DFT results

Crystal & Case & Method & Remark & Adsorption energy E$_{ads}$ (negative = exothermic) [eV] & Adsorption energy using one-half the total energy of free N$_{2}$ as the zero [eV] \\
\hline
atom of nitrogen adsorbed on SH- and H-functionalized Ge(100)-2×1 (one of each on every dimer, SH groups aligned on the same side of the row) & adsorbate surface density 0.78 × 10¹⁸ m⁻² & r2SCAN+rVV10 & not checked against measurements; at best metastable, as a reacted form is lower in r2SCAN+rVV10; a bond of the surface opens & -3.34 & 1.46 \\